At the MACE-MPA-0 (machine-learned potential) level, a (100)-oriented tetragonal Ta₄AlSi surface (space group I422) (film thickness 6.2 Å) shows a surface energy of 2.60 J/m².
At the DFT-HSE06 level, a (110)-oriented elpasolite Rb₂NaCrF₆ surface (film thickness 11.9 Å) shows an electron affinity of 1.74 eV.
According to DFT-r2SCAN, tetragonal MgSc₄Al₅ (space group P4/mmm) has a lattice constant a of 3.190 Å, a lattice constant c of 18.79 Å, a density of 2.944 g/cm³, a mean distance to the nearest neighbour of 2.928 Å and a shortest distance between two atoms of 2.882 Å.
According to rev-vdW-DF2, tetragonal Bi₂OS₂ (space group P4/nmm) has an onset of strong absorption (10 per μm) of 1.453 eV, a reflectance at 589 nm of 46.07 %, a refractive index at 589 nm of 4.162, an extinction coefficient at 589 nm of 2.055, a refractive index at 193 nm of 1.018 and an extinction coefficient at 193 nm of 1.817.
At the r²SCAN+D3(BJ)-ATM level, tetragonal Mg₄GaSn (space group P4/mmm) shows a formation energy of -0.17 eV per atom.
According to DFT-HSE06, As at the P position in monoclinic BaSiP₂O₈ (space group C2/m) (1 out of 8) has a lattice constant a of 7.972 Å, a lattice constant b of 4.994 Å, a lattice constant c of 7.685 Å, a mean distance from the doped site to its 4 nearest neighbours of 1.670 Å and a change in volume per atom of 0.857 %.
According to optB88-vdW, a (101̄0)-oriented hexagonal CaAu₂In surface (space group P6₃/mmc) (film thickness 8.1 Å) (remark: doubtful) has a density of states within about 0.2 eV of the Fermi level of 0.519 states/eV per atom.
According to PBEsol+D3(BJ), a neutral missing Al atom (site 1 of 3) in orthorhombic InAl₃As₄ (space group I2₁2₁2₁) (32-atom cell, μ_i = μ_i(pure element)) (remark: doubtful: it includes the strain energy of another functional's geometry) has a formation energy of 3.93 eV.
At the r²SCAN+rVV10 level, a (101)-oriented tetragonal CoAuSn₄ surface (space group P4/mmm) (film thickness 7.4 Å) shows a density of states within about 0.2 eV of the Fermi level of 0.494 states/eV per atom.
According to optB88-vdW, S at the Se position (next to 3 Cu and 1 Ge) in orthorhombic copper germanium selenide (space group Imm2) (1 out of 15) has a density of states within about 0.4 eV of the Fermi level of 0.201 states/eV per atom.
According to DFT-HSE06, Zn at the Al position in tetragonal Zr₃In₂Al (space group P4/mmm) (1 out of 4) (remark: doubtful: it includes the strain energy of another functional's geometry) has a substitution energy of 0.56 eV.
At the r²SCAN+rVV10 level, monoclinic MnNi₄Si₅Ge (space group Cm) (remark: doubtful: it includes the strain energy of another functional's geometry) shows an energy of mixing from MnNi4Ge6 and MnNi4Si6 in the I-42m structure of 4.243 meV/atom.
At the DFT (LDA) level, trigonal Mg₂Ga₂S₅ (space group P3̄m1) shows a volume of 19.3 Å³ per atom.
At the optB88-vdW level, a (010)-oriented orthorhombic Bi₂Se₂Te surface (space group Immm) (film thickness 8.7 Å) (remark: doubtful: it includes the strain energy of another functional's geometry) shows a surface energy of 0.32 J/m².
According to HSE06+D3, monoclinic CaOBr (space group C2/m) has a mean spacing of the layers of 9.392 Å.
According to rev-vdW-DF2, the (110) surface of CaY2Ru (space group P4/mmm) (7.2 Å film) has a work function of 3.26 eV.
At the r²SCAN+rVV10 level, monoclinic ZrReS₄ (space group C2/m) shows a volume of 20.1 Å³ per atom.
According to DFT-HSE06, a (112̄0)-oriented rhombohedral Sr₂CuSi surface (space group R3m) (film thickness 6.2 Å) (remark: doubtful: it includes the strain energy of another functional's geometry) has a surface energy of 0.67 J/m².
At the DFT-r2SCAN level, Ca at the Rb position in tetragonal CsRbOsO₄ (space group I4̄) (1 out of 4) shows a lattice constant a of 6.502 Å, a lattice constant c of 8.456 Å, a mean distance from the doped site to its 4 nearest neighbours of 2.268 Å and a change in volume per atom of -5.007 %.
According to DFT-r2SCAN, a neutral Ti-on-Pd antisite in TiCoPdGa (space group I-4m2) (32-atom cell, from the pure elements) has a formation energy of 0.93 eV.
At the DFT-r2SCAN level, Si at the Al position in tetragonal TaFe₂Al (space group P4/mmm) (1 out of 8) (remark: doubtful: the moment doesn't fit the electron count, so bands are partly filled on this k-mesh) shows a net spin moment of the cell of 0.762 μB and a largest spin moment on one atom of 0.107 μB.
According to DFT-HSE06, S at the N position (site 3 of 5) in rhombohedral In₃Ga₂N₅ (space group R3m) (doped with 20% sulfur) has a calculated gap between filled and empty levels of 0.000 eV.
At the DFT-PBEsol level, a (101̄0)-oriented hexagonal YbZnSn surface (space group P6₃mc) (film thickness 4.0 Å) (remark: doubtful) shows a density of states within about 0.2 eV of the Fermi level of 1.986 states/eV per atom.
According to DFT-r2SCAN, a (100)-oriented tetragonal Hf₂MoSi₂ surface (space group P4/mbm) (film thickness 13.2 Å) has a density of states within about 0.2 eV of the Fermi level of 0.611 states/eV per atom.
At the r²SCAN+SOC level, a (100)-oriented tetragonal Pt₂AgZn₂ surface (space group P4/mbm) (film thickness 11.0 Å) shows a density of states within about 0.2 eV of the Fermi level of 0.255 states/eV per atom.
At the DFT (LDA) level, a (101̄0)-oriented hexagonal Ca₃ZnAl₃Sn₂ surface (space group P6̄2m) (film thickness 12.6 Å) (remark: doubtful: it includes the strain energy of another functional's geometry) shows a surface energy of 0.92 J/m².
According to DFT-PBEsol, a (100) film of MgCdZn4O6 (about 13 Å thick ({001} on the underlying tetragonal axes), with Sn for the outermost Zn) has an ionization potential of 5.08 eV.
According to DFT (LDA), Hf substituting for Ta in 2H-TaSe2 (space group P63/mmc) (1 in 8) (remark: doubtful: the cells may differ in a second way, such as a distortion that only some of them made, so their differences needn't come from the stated change) has a density of states within about 0.4 eV of the Fermi level of 0.600 states/eV per atom.
At the DFT-HSE06 level, tetragonal Mg₄Au₅Cu (space group P4/mmm) shows a density of states within about 0.4 eV of the Fermi level of 0.238 states/eV per atom.
According to HSE12s, Ge at the Nb position in cubic perovskite BaNbO₃ (doped with 7.14% germanium) has a density of states within about 0.4 eV of the Fermi level of 0.207 states/eV per atom.
At the DFT-r2SCAN level, vanadium at the Se position in tetragonal magnesium selenate (MgSeO₄) (space group I4̄) (1 out of 8) shows a calculated widest gap near the Fermi level of 4.266 eV and a calculated gap between filled and empty levels of 0.000 eV.
According to DFT-r2SCAN, a neutral missing H atom in tetragonal CaMnAsH (space group P4/nmm) (32-atom cell, μ_i = μ_i(pure element)) has a formation energy of 0.64 eV.